At the G₀W₀@r2SCAN level, LiBaSb (Pnma) (start: r²SCAN) shows a minimum direct G0W0 band gap (r2SCAN starting point) of 1.38 eV and a difference between the direct and fundamental band gaps (G0W0 from r2SCAN) of 0.00 eV. According to r2SCAN+U, CrK2O3 (Cmcm, orthorhombic) has a magnetization M of 0.00 μ_B/atom.